First-principles data

AlN (wurtzite), B content 4.17% of cation sites, film orientation (0001), +1% biaxial strain, Al46B2N48 simulation cell, one quasi-random structure
functional: LDA
remark: not checked against measurements
a lattice parameter: 3.098 Å
lattice constant c: 4.880 Å

amorphous SiOCN containing 11 atomic percent hydrogen (modeled as Si40O40N18C10H14), reaction Si-N + HCl → Si-Cl + H-N of one molecule with one Si-N bond, one site selected as typical, initial bond length 1.72 Å, attacked Si linked to 2 O and 2 N, leaving-group N to 3 Si at 122° and 127° to the bond being broken
functional: r2SCAN on r2SCAN+rVV10 geometries
remark: barely checked against measurements; the glass is a bond-switching model; probably about 0.2 eV too low, to judge by coupled cluster on molecules; the attacked bond doesn't fully break
saddle-point energy (isolated molecule + pristine glass taken as zero): 1.74 eV
activation energy Ea from the lowest-energy pre-reaction state at the bond: 0.91 eV

gaseous InMe2, name: dimethylindium
functional: ωB97M-V//ωB97X-D3(BJ)
rms radius of the added electron's orbital at the anion equilibrium geometry: 2.3 Å

otherwise H-saturated 4H-SiC(0001), reaction CH3* → CH2* + H* (decomposition of an adsorbed fragment; the group's H moves to a surface Si atom that is two bonds from its site) at two neighbouring top atoms (Si-CH3 and bare Si), slab model with a 0.98 nm² lateral cell
functional: ωB97M-V//r2SCAN+rVV10 with a CCSD(T) cluster correction
remark: not checked against measurements
reaction energy ΔE: 0.52 eV

CH3CO* + O* -> CH2CO* + OH* on Ru (10-15)
functional: rev-vdW-DF2
length of the breaking C-H bond in the transition state: 1.45 Å
H···O distance in the TS geometry (bond making): 1.31 Å
transition-state imaginary-mode wavenumber with immobile slab atoms, sign dropped: 1592 cm^-1
net atomic Bader charges summed over the adsorbate in the transition state: -1.52 e
ΔZPE‡ (forward): -0.17 eV

a-Si3N4 with 4.3 NH2/nm² and 4.3 NH/nm², reaction N-H* + MoOF4 → N-MoOF3* + HF at a full inhibitor layer of acetic acid (bound by AcOH + NH2* → C2H3O2* + NH3; 4.3 per nm²), 1.16 nm² surface unit cell, gas-phase pressure of 10 Pa
functional: transition-state theory on HSE06-D3(BJ)//r2SCAN+rVV10
remark: not checked against measurements; a structure isn't fully relaxed; from a constrained structure, not a true saddle; its edge-sharing tetrahedra may be unusually reactive; one patch of a glass that a learned potential made; the slab has a lower form; with estimated vibrations
log10(net TOF / s⁻¹) at 250 °C, without competing reactions: -1.0
log10(net TOF / s⁻¹) at 400 °C, without competing reactions: -0.5
log10(net TOF / s⁻¹) at 550 °C, without competing reactions: -0.2

(0001)-oriented wurtzite Ga0.67Sc0.33N between shorted (111)-oriented platinum electrodes, 8 cation planes thick, ordered alloy with zigzag chains of the rarer cation, fcc Pt strained to fit the film, abrupt single-domain model, at the interface that the polarization points away from
functional: r2SCAN+rVV10
remark: not checked against measurements
distance between the film's outermost cation plane and the first electrode plane: 2.64 Å
buckling of the first electrode layer: 0.39 Å
area-normalized Bader charge of the adjacent half-electrode: 1.03 e/nm²
Bader atomic charge averaged over the film's outermost N atoms: -1.41 e
largest outward offset of the film's N from its terminal cation layer: 0.57 Å

interstitial H near the interface of amorphous ZrO2 on amorphous Al2O3, 0.6 Å into the amorphous Al2O3 from interface 1, bonded to 1 O at charge +1, bonded to 2 Zr at charge -1
functional: HSE06
remark: one site in one model; one charge is only metastable; this method missed its lab check
(+1/0) charge transition level above the VBM of amorphous ZrO2: 5.38 eV
Ec − E(+1/0), amorphous ZrO2: -0.32 eV
(+1/0) charge transition level above the VBM of amorphous Al2O3: 5.41 eV
Ec − E(+1/0), amorphous Al2O3: 0.03 eV

ScCuSi (Pnma), r2SCAN structure, axes b < a < c
functional: PBEsol
average Fermi velocity: 3.05 ×10⁵ m/s

α-cristobalite SiO2(101) with 4.9 single Si-OH groups per nm², reaction O-GaMe2* + NH3 → O-GaMe(NH2)* + CH4 (co-reactant's ligand exchange; following O-H* + GaMe3 → O-GaMe2* + CH4; the grafted Ga is bonded to one O and one OH of the surface), slab model with a 1.63 nm² lateral cell
functional: r2SCAN+rVV10
QTAIM (Bader) charge of the reacting O atom at the transition state: -1.54 e
QTAIM (Bader) charge of the reacting Ga atom at the transition state: 1.64 e
QTAIM (Bader) charge of the reacting C atom at the transition state: -0.45 e
QTAIM (Bader) charge of the reacting N atom at the transition state: -1.22 e

amorphous gallium-zinc oxide (5:1 Ga:Zn), Ga atom (bonded to 4 O and 1 H; to 4 O without the defect; 2.10 Å from the defect) at interstitial H (charge -1; as H on metal; nearest metals Ga at 1.6 Å, Ga at 2.1 Å, Ga at 3.0 Å, Ga at 3.1 Å and Zn at 3.3 Å)
functional: LAK on r2SCAN geometries
remark: such values missed their lab check; a learned potential made the glass; usually not the lowest form at this charge; includes a lasting rearrangement of the glass; the sign means little, as η is near 1
⁷¹Ga quadrupolar coupling constant C_Q: -17.9 MHz

two-atom system of uncharged Se and Sb in free space, lowest electronic state found, classical scattering, repulsive part of the potential, vs. center-of-mass energy
functional: scalar-relativistic PBE0
remark: not checked against measurements
momentum transfer cross-section σmt at a collision energy of 100 eV: 4.91 Å²
momentum transfer cross-section σmt at a collision energy of 300 eV: 3.10 Å²
momentum transfer cross-section σmt at a collision energy of 1000 eV: 1.73 Å²
momentum transfer cross-section σmt at a collision energy of 3000 eV: 0.903 Å²

gas-phase electron-impact dissociative ionization CrOCl3 + e⁻ → O⁺ + CrCl3 + 2e⁻
functional: B2GP-PLYP-D3(BJ)//ωB97X-D3(BJ)
remark: not checked against measurements; spin-contaminated
Eth (thermochemical, 0 K): 17.46 eV

OsAl (Pm-3m), Al vacancy
functional: PBEsol + dilute-defect thermodynamics
remark: the same calculation in r2SCAN missed its lab check on diffusion in compounds; uses lower magnetic states in which it wasn't relaxed
effective defect formation energy E_f,eff from the local Arrhenius slope of concentration at 300 °C, stoichiometric compound: 3.46 eV
effective formation energy at 300 °C with 0.2 at.% excess Al: 4.01 eV
effective formation energy at 300 °C with 0.2 at.% excess Os: 2.91 eV

the reaction CH3CH* → CH2CH* + H* on Co/Si-terminated CoSi2(110)
functional: harmonic transition-state theory on optB88-vdW//rev-vdW-DF2
remark: the same calculation in rev-vdW-DF2 missed its lab check on barriers
log10 kf(200 °C) in s⁻¹: 7.2
log10 kf(300 °C) in s⁻¹: 8.2
log10 kf(400 °C) in s⁻¹: 8.8
base-10 logarithm of the per-site reverse rate constant in s⁻¹ at 300 °C and unit coverages: 10.3

dicobalt hexacarbonyl tert-butylacetylene adsorbed on bare TiN(100), adsorbed without dissociation, 0.56/nm²
functional: r2SCAN+rVV10
remark: this method missed its lab check; partly dissociated, with a bond stretched by over 18%
E_ads (negative for stable adsorption): -2.91 eV

CH2CCHCCH adsorbate on the Ni/Si-terminated NiSi(111) facet
functional: rev-vdW-DF2
remark: this method missed its lab check
adsorption energy (negative values indicate binding): -4.38 eV
formation energy ΔEf with respect to gaseous CH4 and H2: 4.99 eV

monoclinic Hf0.5Zr0.5O2 (P21/c) with Al on 6.25% of its metal sites, 1.56% of its O sites vacant as charge compensation and an extra 1.56% vacant without it, 0 GPa, Hf15Zr15Al2O62 quasirandom supercell, single configuration
functional: PBEsol
remark: not checked against measurements
shortest pseudocubic lattice parameter: 5.098 Å
intermediate pseudocubic lattice parameter: 5.157 Å
pseudocubic long-axis length: 5.268 Å

gas-phase abstraction Ru(EtCp)2 + OH → Ru(cyclo[C(CH2CH2)CHCHCHCH])(EtCp) + H2O
functional: transition-state theory with Eckart tunneling on ωB97M-V//ωB97X-D3(BJ)
remark: not checked against measurements
log10 k_HPL at 100 °C (k in cm³/molecule/s): -12.8
log10 k_HPL at 200 °C (k in cm³/molecule/s): -12.9
log10 k_HPL at 300 °C (k in cm³/molecule/s): -12.9
log10 k_HPL at 400 °C (k in cm³/molecule/s): -12.9

planar-constrained hexagonal h-GaN with 16.7% of the cations replaced by Gd, Ga40Gd8N48 SQS supercell, one configuration, coherent with wurtzite (0001) at -2% biaxial strain
functional: r2SCAN+rVV10
remark: not checked against measurements
relative energy with respect to the wurtzite film: 533.3 meV per formula unit

an isolated pair of neutral Xe and Re atoms, lowest electronic state found
functional: scalar-relativistic r2SCAN
energy of the highest occupied orbital at an internuclear distance of 0.4 Å: -2.75 eV
energy of the highest occupied orbital at an internuclear distance of 0.45 Å: -5.37 eV
energy of the highest occupied orbital at an internuclear distance of 0.5 Å: -3.78 eV
energy of the highest occupied orbital at an internuclear distance of 0.6 Å: -1.35 eV
energy of the highest occupied orbital at an internuclear distance of 0.7 Å: -3.31 eV
energy of the highest occupied orbital at an internuclear distance of 0.8 Å: -3.69 eV

adsorbate-free Ir(111) surface, ordered monolayer of the phosphonic acid C12H27O3P (R-PO(OH)2 → RPO3H* + ½ H2, R = dodecyl), 1-molecule cell, 3.93 molecules/nm²
functional: BEEF-vdW on rev-vdW-DF2 geometries
remark: not checked against measurements
work function of the bare surface: 5.71 eV

the gas-phase protolysis WF6 + HCOOH → W(HCOO)F5 + HF
functional: PW6B95-D3(BJ)//ωB97X-D3(BJ) (ωB97X-V for some structures)
remark: the same calculation in ωB97M-V missed its lab check on activation energies
singlet TS enthalpy relative to isolated reactants (T = 298 K): 55.8 kJ/mol

Al0.67Sc0.33N (wurtzite), B content 16.7% of cation sites, (0001) film, -1% biaxial strain, one Al24Sc16B8N48 SQS, lowest-barrier unconstrained switching path found, 48 f.u.
functional: r2SCAN+rVV10
remark: not checked against measurements
energy barrier for polarization reversal: 48.4 meV per formula unit